Computed values

Task: estimate the ωB97M-V//ωB97X-D3(BJ) result for gaseous PdF(hfac) (name: fluoro(hexafluoroacetylacetonato)palladium).
Answer: Pd 4d share of the extra electron's orbital in the relaxed anion 62 %, F 2p share of the extra electron's orbital in the relaxed anion 13 %, O 2p share of the extra electron's orbital in the relaxed anion 10 %, Pd 5s share of the extra electron's orbital in the relaxed anion 5 %, share of the extra electron's orbital in the relaxed anion that lies outside the free atoms' occupied shells 7 % and root-mean-square radius of the extra electron's orbital in the relaxed anion 1.5 Å